DFT results

MgZrSb, (100) thin film, slab thickness of about 11 Å, indexed in the ordered cell, Mg atoms nearest the surface replaced with In; vdW-DF3-opt2; vacuum work function 4.16 eV
Ba₃Zn₂Ge₄ (110) surface (space group C2/m, no. 12), 8.2 Å thick; r2SCAN+rVV10; vacuum work function 2.99 eV
Mg₂Ru₂Sn (100) surface (space group P4/mbm, no. 127), 6.6 Å thick; rev-vdW-DF2; vacuum work function 4.03 eV
Ba4Ag2N (space group P21/m), (010) surface, 7.7 Å film; DFT-r2SCAN (remark: doubtful: the cells may differ in a second way, such as a distortion that only some of them made, so their differences needn't come from the stated change); vacuum work function 2.27 eV
LiVF₄ (010) surface (space group Cmmm, no. 65), 10.0 Å thick; DFT-PBEsol; vacuum work function 5.14 eV
CoPd₃Ni₃ (110) surface (space group Imm2, no. 44), 10.6 Å thick; DFT-PBEsol; vacuum work function 5.16 eV
Ti₅In₄, (110) thin film, about 7 Å thick, with tin in place of the outermost indium; DFT-r2SCAN; vacuum work function 4.34 eV
OsTlOCl₄, P(O) in a sheet, 1 of 4 replaced; MVS; vacuum work function 6.78 eV